We ran r²SCAN on BePt$_{2}$S$_{3}$ (I-4m2, no. 119) (temperature: 300) and found that its lattice thermal conductivity along the c axis at 300 K (BTE, r2SCAN) is 25.03 W/(m·K).